[r2SCAN meta-GGA] Si DB (SiO2≡Si•) near the SiO2/strained Si0.75Ge0.25(110) interface (Si0.75Ge0.25 lattice-matched to Si), 1.4 Å into the amorphous SiO2 from interface 1, total charge 0, reaction: Si-H + H2O → Si-OH + H2 (remark: one path at one site in one model; the products have a lower arrangement; not checked against measurements): final-state energy minus the summed energies of the separate neutral passivated site and gas-phase H2O molecule = -0.50 eV